Simulation summary

Ga2AlB3As6 [P1], Te dopant on an As site (site 5 of 6), site fraction 1/24 by mBEEF (remark: doubtful: it includes the strain energy of another functional's geometry) => substitution energy E_sub 1.80 eV
Ni3Ti-type TiPt3, Li dopant on a Pt site (site 2 of 2), site fraction 1/24 by MACE-MPA-0 (machine-learned potential) => substitution energy E_sub 0.28 eV
Bi3InSe6 [Cmc21], Ga substituting for In, 1 in 4 by HSE06 => substitution energy E_sub -0.14 eV
Ti2ZnSn [I4/mmm], Zr dopant on a Ti site, site fraction 1/18 by r2SCAN+D3(BJ)-ATM+SOC (remark: doubtful: it includes the strain energy of another functional's geometry) => substitution energy E_sub -0.05 eV
SrLa5In4 [P4/mmm], Cd dopant on an In site (site 2 of 2), site fraction 1/16 by AM05 (remark: doubtful: it includes the strain energy of another functional's geometry) => substitution energy E_sub 0.36 eV
chalcopyrite MgSiAs2 [I-42d], Bi substituting for Mg, 1 in 16 by HSE06 (remark: doubtful: it includes the strain energy of another functional's geometry) => substitution energy E_sub 3.24 eV
Hf3AlN [Cmcm], Ru dopant on a Hf site (15-fold site), site fraction 1/18 by PBEsol => substitution energy E_sub 1.54 eV
D022 VAl3 [I4/mmm], Pb dopant on an Al site (site 1 of 2), site fraction 1/27 by r2SCAN+SOC => substitution energy E_sub 2.58 eV
Sr2RuZnO6 [C2/m], K dopant on a Sr site, site fraction 1/8 by HSE06 (remark: doubtful: the cells may be in different spin or electronic states, so their differences needn't come from the stated change) => substitution energy E_sub 4.72 eV
HgTe [F-43m], Mn substituting for Hg, 1 in 16 by r2SCAN+rVV10 => substitution energy E_sub -0.77 eV
TiTaMo2 [P4/mmm], Hf dopant on a Ta site, site fraction 1/8 by mBEEF (remark: doubtful: it includes the strain energy of another functional's geometry) => substitution energy E_sub 0.55 eV
LaY2AlC [P2/m], Ba dopant on a La site, site fraction 1/6 by mBEEF (remark: doubtful: it includes the strain energy of another functional's geometry) => substitution energy E_sub 1.85 eV
CdZnGe2As4 [I-4], Ga dopant on a Ge site (site 2 of 2), site fraction 1/8 by PBEsol => substitution energy E_sub -0.16 eV
CuMnZrS4 [Imma], N substituting for S (next to 1 Cu, 1 Mn and 2 Zr), 1 in 16 by MACE-MPA-0 (machine-learned potential) => substitution energy E_sub 1.06 eV
chalcopyrite CdGeAs2 [I-42d], Pt dopant on a Ge site, site fraction 1/8 by MACE-MPA-0 (machine-learned potential) => substitution energy E_sub 0.28 eV
Ti4Ga2CN [P-3m1], Pb dopant on a Ti site (next to 3 C), site fraction 1/16 by PBEsol => substitution energy E_sub 5.33 eV